Simulation summary

At the one-shot HSE06 on r2SCAN+rVV10 orbitals and geometries level, a vacuum-separated HfO₂ (001) slab containing 6 cation planes and constructed from the non-centrosymmetric orthorhombic structure (space group Pca2_1) (2 NH₃ added per 26 Å² cell on each of the two surfaces, polar c axis, (+) and (−) faces those of the as-cut slab) (remark: not checked against measurements; the lowest empty level may be a vacuum state; the film left that phase as it relaxed, and what it became depends on the search; sensitive to the arrangement of H; the k-mesh can miss a band edge) shows an electron affinity (polarization's positive face) of 0.58 eV, an electron affinity (polarization's negative face) of 0.56 eV and a calculated band gap (counting any surface states) of 4.51 eV.
According to HISS, interstitial F in amorphous Ga2O3 (at a site where it rests at charge -1 as a fluoride ion, with F bonded to Ga at 1.83 Å, Ga at 2.23 Å, Fermi level at the conduction band minimum, against ½F2) (remark: a learned potential made the glass; not checked against measurements; one site in one model) has a formation energy (charge -1) of -4.64 eV.
At the B2GP-PLYP-D3(BJ)//ωB97X-D3(BJ) level, gaseous O2 (name: oxygen) shows an adiabatic ionization energy of 12.18 eV and an adiabatic electron affinity of 0.33 eV.
According to r²SCAN, HfO₂ (polar orthorhombic Pca2₁) doped with Dy on 6.25% of the cation sublattice and charge-balanced by vacancies on 1.56% of O sites (cell and ions relaxed to zero stress, single Hf₃₀Dy₂O₆₃ SQS cell) (remark: not checked against measurements; 4f levels left out) has a calculated band gap (counting any defect levels) of 3.89 eV.
According to r2SCAN+rVV10, SiMe2(NMe2)2 adsorbed on amorphous Si3N4 with 4.3 NH2 and 4.3 NH per nm² (adsorbed as the whole molecule, 0.86 per square nanometre) (remark: one small patch, and a learned potential made the glass; the surface is metastable, as it has a lower form) has a deformation energy of the surface of 0.07 eV, a deformation energy of the adsorbate of 0.14 eV, an interaction energy of the deformed adsorbate and surface of -0.95 eV and a nonlocal dispersion term of the adsorption energy of -0.52 eV.
According to PBEsol + dilute-defect thermodynamics, NbSi₂ (P6₂22) (Nb-rich by 0.2 at.%) (remark: the same calculation in r2SCAN missed its lab check on diffusion in compounds; a lower path may exist) has an effective activation energy at 300 °C of diffusion by the Nb vacancy, formation plus migration (along c) of 9.51 eV, an effective activation energy at 300 °C of diffusion by the Si antisite-vacancy pair, formation plus migration (along c) of 15.16 eV and an effective activation energy at 300 °C of diffusion by the divacancy, formation plus migration (along c) of 8.28 eV.
According to optB88-vdW//r2SCAN+rVV10, H2O adsorbed on a full inhibitor layer of aniline (bound by aniline + OH* → C6H6N* + H2O; 2.7 per nm²) on amorphous TiO2 with 4.1 OH per nm² (1.46 nm² cell) (remark: r2SCAN+rVV10 missed its lab check on layers' densities and losses; one patch of a glass that a learned potential made) has a molecular adsorption energy (negative if bound) of -0.69 eV.
At the r²SCAN level, the 24 Zn atoms in amorphous InGaZnO4 of low density (5.24 g/cm³) (defect-free, quenched sample 7) (remark: not checked against measurements; a learned potential made the glass) shows a standard deviation over atoms of the initial-state Zn 1s shift of 0.35 eV, a lowest initial-state Zn 1s binding-energy shift (relative to their mean) of -0.65 eV and a highest initial-state Zn 1s binding-energy shift (relative to their mean) of 0.68 eV.
According to r²SCAN, CsCl-type YCu (relaxed using the r2SCAN functional) has a mean Fermi velocity of 6.60 ×10⁵ m/s.
According to ωB97X-D3(BJ), gaseous MoCl2I⁻ (quintet, anion of: dichloroiodomolybdenum) has a Mo-Cl distance (center to ligand) of 2.392 Å, a Mo-I distance of 2.660 Å, a Cl-Mo-Cl angle of 147 degrees, a smallest Cl-Mo-I angle of 106 degrees and a largest Cl-Mo-I angle of 107 degrees.
According to CCSD(T)//ωB97X-D3(BJ), the gas-phase dissociative electron attachment e⁻ + AlOCl → AlCl + O⁻ (remark: not checked against measurements) has a thermochemical threshold energy at 0 K of 2.95 eV.
According to r²SCAN, Heusler Rh2CuSn (Fm-3m) (remark: not checked against measurements) has a share of the projected density of states at the Fermi level (Sn s orbitals) of 1 % and a share of the projected density of states at the Fermi level (Sn p orbitals) of 6 %.
At the HSE06 ΔSCF on r2SCAN+rVV10 geometries level, a surface Cl atom (bonded to Si; 1.1 Å below the adsorbate-free surface's top heavy atom) beside intact adsorbed 1,3-dimethylimidazol-2-ylidene on chlorine-passivated Si(100)-2×1 surface with a single Cl on every dimer atom (adsorbed at a surface density of 0.85 × 10¹⁴ per cm²) (remark: a bond of the surface opens) shows a core-level Cl 2p3/2 binding energy (from the vacuum level of the adsorbate-free surface, calibrated to one measured line) of 202.81 eV.
According to CCSD(T)//ωB97X-D3(BJ), the gas-phase dissociative ionization e⁻ + AlCpMe2 → AlCpMe + CH3⁺ + 2 e⁻ (remark: not checked against measurements) has a thermochemical threshold energy at 0 K of 13.10 eV.
At the r2SCAN + transition-state theory with r2SCAN vibrations level, the Al vacancy on Al/Lu-terminated C15 Al2Lu(110) (non-reconstructed surface, lowest-γ termination) (remark: this method missed its lab check on pure metals' adatoms; its lowest form is Al vacancy plus Al on Lu's site plus Lu on Al's site; a lower path may exist; uses lower magnetic states in which it wasn't relaxed; a lower electronic state may exist; this ideal face wouldn't be stable in equilibrium) shows a log10 of the defect's own diffusion coefficient in cm²/s at 300 °C (across [-110]) of -22.2, a log10 of the surface mass-transport diffusivity δD in cm³/s at 100 °C (across [-110], stoichiometric crystal) of -50.5, a log10 of the surface mass-transport diffusivity δD in cm³/s at 300 °C (across [-110], stoichiometric crystal) of -35.5 and a log10 of the surface mass-transport diffusivity δD in cm³/s at 400 °C (across [-110], stoichiometric crystal) of -31.4.
At the one-shot HSE06 on r2SCAN+rVV10 orbitals and geometries level, an unsupported (111) nanosheet comprising 5 cationic layers of m-ZrO₂ (P21/c) (after adsorption of 4 H₂O per 49 Å² on each of the two surfaces) (remark: the same calculation in r2SCAN+rVV10 missed its lab check) shows a surface energy (mean of both faces, relative to the crystal and free H2O at 0 K) of -0.07 J/m2 and an energy change from the bare film (per H2O taken up, negative if favorable) of -1.012 eV.
At the r2SCAN ΔSCF on r2SCAN+rVV10 geometries level, an N atom (bonded to H and 2 C, and to Mo of the surface; donating an H bond to O) of intact adsorbed HNMe2 on Mo(110)-(2×1)-O (θ = 1/2, 3-fold hollow sites) (adsorbed at a surface density of 0.89 × 10¹⁴ per cm²) (remark: not checked against measurements) shows a core-level N 1s binding-energy shift (relative to N bonded to H and 2 C in gaseous HNMe2, after adding the adsorbate-free surface's work function) of 0.17 eV, an initial-state part of the N 1s shift (relative to N bonded to H and 2 C in gaseous HNMe2, after adding the adsorbate-free surface's work function) of 3.02 eV and a final-state (screening) part of the N 1s shift (relative to N bonded to H and 2 C in gaseous HNMe2, after adding the adsorbate-free surface's work function) of -2.85 eV.
At the ωB97X-D3(BJ) level, the bimolecular gas-phase exchange In(CH₃)₃ + AlCl₃ → In(CH₃)₂Cl + Al(CH₃)Cl₂ shows a In-C distance (reacting bond in the first reactant) of 2.15 Å, a In-C Mayer bond order (reacting bond in the first reactant) of 1.03, a Hirshfeld charge on the In in the first reactant of 0.60 e, a Al-Cl distance (reacting bond in the second reactant) of 2.07 Å, a Al-Cl Mayer bond order (reacting bond in the second reactant) of 1.27 and a Hirshfeld charge on the Al in the second reactant of 0.54 e.
According to r²SCAN, Ge-doped InGaZnO₄ (R3m, 6.25% of Ga sites, 7.7×10²⁰ cm⁻³) (crystalline, Ga and Zn in distinct layers, ordered neutral dopants, lattice constants fixed at pristine r2SCAN values, SOC neglected) (remark: the same calculation in HSE06 missed its lab check) has a calculated change in the band gap (undoped host with as many electrons in jellium) of -0.001 eV, a rise of the absorption edge (undoped host with as many electrons in jellium) of 1.007 eV, an optical effective mass (undoped host with as many electrons in jellium) of 0.390 m_e and a unscreened plasma energy (undoped host with as many electrons in jellium) of 1.65 eV.
According to a collision-limit estimate on CCSD(T)//PBE0-D3(BJ), the gas-phase reaction [Al(SiH3)3]2 → 2 Al(SiH3)3 (remark: not checked against measurements; at the collision or kT/h limit) has a log10 of an upper bound on the high-pressure rate constant in s⁻¹ (400 °C) of 13.1.
At the optB88-vdW//r2SCAN+rVV10 level, the reaction [C6H6N]* + Hf(NMe2)4 → NMe2* + [C6H6N]Hf(NMe2)3 (Hf(NMe2)4 = tetrakis(dimethylamido)hafnium) at a full inhibitor layer of aniline (bound by aniline → C6H6N* + ½ H2; 4.3 per nm²), less one molecule per cell, on bare NiAl(110) (0.92 nm² cell) (remark: not checked against measurements; crowded by its periodic images; from a constrained structure, not a true saddle) shows an activation barrier (from the adsorbed state) of 1.81 eV.
According to B2GP-PLYP-D3(BJ)//ωB97X-D3(BJ), cleavage of the Zn(OH)–F bond in gas-phase ZnF(OH) (remark: not checked against measurements) has a bond dissociation energy at 0 K of 5.22 eV.
At the r2SCAN+rVV10//rev-vdW-DF2 level, the reaction Ru(EtCp)(dmpd)* + O* → Ru(CH3C(CH)CHC(CH2)CH3)(EtCp)* + OH* on Ru(0001) precovered with 7.5 O per nm² (1.59 nm² cell, dmpd: 2,4-dimethylpentadienyl) (remark: the same calculation in rev-vdW-DF2 missed its lab check on clean surfaces' barriers) shows an activation barrier from the separately adsorbed reactants of 0.77 eV.
According to r2SCAN+rVV10, Ca-doped BaZrO₃ perovskite (2 Ca replacing Ba per 8 f.u.) (one quasi-random cell, stress-free, space group Pmm2) (remark: not checked against measurements) has a share of O in the valence band edge of 0.97, a share of Zr in the conduction band edge of 0.88 and a share of Ba in the conduction band edge of 0.05.
At the LC-ωPBE-D3(BJ)/SMD//B3LYP-D4 level, the reaction of HF with Ga(OH)₂(H₂O)–SbH₂ (model compound for GaSb) that cleaves the Ga–Sb linkage in aqueous solution (3 further explicit waters, etchant at 1 mol/L, a second alternative to the lowest path found, a path on which the metal first binds the new group) (remark: this method missed its lab check; the metal has fewer neighbors than in many solids, so may react far more easily than its film; the metal may hold too few waters; ωB97M-V's barriers on metals are below measured ones) shows a Gibbs energy barrier at 25 °C (largest rise from the reactants or any minimum reached first) of 109.8 kJ/mol.
At the HSE06 + Boltzmann transport with a constant mean free path level, Pt₅TlP (P4/mmm) (relaxed using the r2SCAN functional) (remark: the same calculation in r2SCAN missed its lab check; a component's sign depends on the scattering that is assumed) shows an ordinary weak-field Hall coefficient at 295 K (negative if electron-like) (field along a) of -1.89 ×10⁻¹⁰ m³/C, an ordinary weak-field Hall coefficient at 295 K (negative if electron-like) (field along c) of 27.1 ×10⁻¹⁰ m³/C and an ordinary weak-field Hall coefficient at 295 K (negative if electron-like) (averaged over directions) of 7.77 ×10⁻¹⁰ m³/C.
According to HSE06-D3(BJ)//r2SCAN+rVV10, the etch reaction YF3(s) + 3 H2(g) → YH3(g) + 3 HF(g) of solid YF₃ (Pnma) (remark: only r2SCAN+rVV10 has a lab check's verdict) has an overall reaction energy per atom removed of 11.45 eV.
At the HSE06//r2SCAN+rVV10 level, the removal of one surface atom as SiO(g) on dimerized Si₀.₅Ge₀.₅(100) (2×1) with one H at each end of every dimer, after O adsorption at an areal density of 19.6 atoms per nm² (1.23 nm^2 surface supercell) (remark: not checked against measurements; a rebuilt layer, which a real surface needn't reach; an upper bound; one random arrangement of the alloy) shows a removal energy (at the easiest site found, with any ligands taken from the surface) of 4.42 eV.
According to r2SCAN + T-matrix and Boltzmann transport, a chlorine-on-arsenic substitution in cubic GaAs (q = +2, defect density 1×10²⁰ cm⁻³, without phonon-carrier scattering) (remark: this method missed its lab check on dopants that give free carriers; the defect's scattering is probably a little low; rough, as a distortion around the defect is nearly unstable) has a lattice thermal conductivity at 200 K of 25.7 W/(m K), a lattice thermal conductivity at 400 K of 15.7 W/(m K) and a lattice thermal conductivity at 600 K of 11.4 W/(m K).
According to LDA, wz-AlN with a cation-site Dy concentration of 8.33% (no applied stress, one SQS realization with cell contents Al₄₄Dy₄N₄₈, uniformly poled (one domain)) (remark: not checked against measurements) has a piezoelectric constant e33 of 1.81 C/m², a piezoelectric constant e31 of -0.71 C/m², a piezoelectric constant e15 of -0.37 C/m² and a piezoelectric constant e31,f of a clamped film of -1.40 C/m².
At the r2SCAN with semicore states level, an In atom (bonded to 5 O at 2.09 to 2.19 Å) in amorphous indium gallium zinc oxide with an atomic ratio of In:Ga:Zn = 1:3:2 (sample 2, generated by quenching, no defect introduced) (remark: such values missed their lab check, which had only other elements; a learned potential made the glass; the sign means little, as η is near 1) shows a quadrupole coupling C_Q of ¹¹⁵In of -109 MHz.
At the rev-vdW-DF2 level, the transition state for diffusion of S into the Al(111) surface (2.0 S atoms/nm², between its most stable site on the surface and that up to 2.15 Å deep) shows a height of S above the clean surface's top atoms of -0.61 Å, a distance from S to the nearest Al of 2.40 Å and a Bader charge of S of -1.88 e.